Simulation summary

bcc Ta(110) / L12 Al3Sc(111) junction, from bottom to top, interface supercell of 23:6 surface cells, strain no more than 1.9%, close-packed rows 9° off those of the crystal before by r²SCAN (remark: an idealized interface) → net Bader charge per area of the lower Ta -1.0 e/nm², net Bader charge per area of the upper Al3Sc 1.0 e/nm²